When the Rb₂VF₂Cl₄ (110) surface (C2/m, no. 12) (thickness t = 22.4 Å) is calculated with HSEsol, the computed Eg is 3.09 eV.
We ran rMS-RPBEl on the (010) surface of strontium copper indium selenide SrCuInSe₃ (P2₁/m, no. 11) (thickness t = 10.1 Å) and found that its valence band maximum below the vacuum level is 4.83 eV.
When MoWRu₄Ni₄ intermetallic (Amm2, no. 38) is calculated with SOGGA11, the density of states within about 0.4 eV of the Fermi energy is 1.300 states/eV per atom.
When a neutral Cd-site vacancy (site 2 of 2) in magnesium cadmium zinc oxide MgCd₂Zn₃O₆ (Pm, no. 6) (24-atom supercell, elemental reference states) is calculated with r2SCAN+D3(BJ), the energy of formation is 5.23 eV.